DFT results

surface-fluorinated α-Al2O3(0001) having 15.3 bridge-bonded F/nm² and then taking up 4.4 HF/nm², 1.37 nm² cell; r2SCAN+rVV10 (remark: a rebuilt layer, which a real surface needn't reach); initial mean bond distance to back-bonded O neighbours, intact bonds, for surface Al that takes up 1 added F 1.919 angstrom; average backbond length to O after the modification for surface Al bound to 1 of the added F (intact backbonds only) 1.913 angstrom